At the r²SCAN shifted to the HSE06 gap level, ScIrO4 (P21/c) shows a theoretical optical absorption onset relative to E_g of 0.14 eV, a direct absorption onset at α = 10 μm⁻¹ of 1.37 eV, an α_direct at λ = 589 nm of 72 per μm and a limiting efficiency of a 0.5-micrometre-thick solar cell based on the direct absorption spectrum of 29.0 %. At the r2SCAN level, Ca2LaGa3 (Cmmm) shows an interband ε_2 at 0.5 eV of 72, an interband ε_2 at 0.75 eV of 37, an interband ε_2 at 1 eV of 28, an interband ε_2 at 1.25 eV of 24, an interband ε_2 at 1.5 eV of 24 and an interband ε_2 at 2 eV of 22. According to r²SCAN + SOC, Sr10(AsO4)6S (P-3) has a bandgap (r2SCAN, SOC included) of 3.36 eV. At the r2SCAN level, Eu3Lu2Sb3O14 (#166) shows a Eu-site μ_spin magnitude (incl. SOC) of 6.40 μB and a total m_s (with SOC) of 19.89 μB per formula unit. At the r2SCAN level, Zr5TaRu4 (#123) (remark: metallic, and in good metals electrons carry most of the heat) shows a K/G of 2.16, a longitudinal sound velocity of 5.46 km/s, a transverse sound velocity of 2.92 km/s, an average speed of sound of 3.26 km/s, a θ_Debye of 371 K and a minimum lattice thermal conductivity of 0.92 W/(m K). According to r2SCAN, ScRh2Ge (#63) has a bulk resistivity times mean free path along the axis where the product is largest of 19.5 ×10⁻¹⁶ Ω m². At the r2SCAN level, RbBaNpO4 (#107) shows a ΔH_f of -3.00 eV per atom. According to r²SCAN+rVV10, CsCeSnSe4 (#11) has a mean atomic volume of 33.2 Å^3/atom. According to r2SCAN, Pd3PtGa (#62) has a ΔH_f of -0.38 eV per atom. According to r²SCAN+rVV10 shifted to the HSE06 gap, Rb3CeY2Te6 (#12) has a theoretical optical absorption onset relative to E_g of 1.52 eV, a direct absorption onset at α = 10 μm⁻¹ of 4.12 eV, an α_direct at λ = 589 nm of 0.00 per μm and a limiting efficiency of a 0.5-micrometre-thick solar cell based on the direct absorption spectrum of 1.9 %. According to r2SCAN, BaPtSn2Si (#107) has a plasma energy of 4.04 eV, a root mean square (RMS) electron velocity on the Fermi surface of 7.18 ×10⁵ m/s, an electrical resistivity times electron MFP of 22.6 ×10⁻¹⁶ Ω m², a minimum plasma frequency of 3.94 eV, a highest plasma frequency ω_p in any direction of 4.09 eV and a resistivity–mean free path product along the best axis of 22.3 ×10⁻¹⁶ Ω m². At the r2SCAN level, LaAgZn3 (P63/mmc) shows a theoretical bandgap energy of 0.00 eV. According to r2SCAN, Heusler ThAu2In has an absorption cross section per particle volume (C_abs/V) for a small sphere immersed in water, 400 to 700 nm of 24 μm²/μm³ and an absorption cross section per particle volume (C_abs/V) for a small sphere immersed in water, 700 to 1350 nm of 3.7 μm²/μm³. At the r²SCAN+rVV10 level, Ba9La2S12 (#12) shows an electric field gradient (EFG) V_zz at lanthanum nuclei of 2.36 ×10²¹ V/m², a η_Q(La) of 0.01, a La quadrupolar coupling constant C_Q (absolute value) of 11.7 MHz and a highest La NQR frequency of 2.52 MHz. According to r²SCAN+U, RbPu2F7 (Cmmm) has a 2p orbital population per F atom (occupied states) of 5.5 and a band center ε_2p − E_VBM of occupied F states of -5.24 eV. According to HSE06, YSe2S (Cmcm) has a theoretical bandgap energy of 0.00 eV.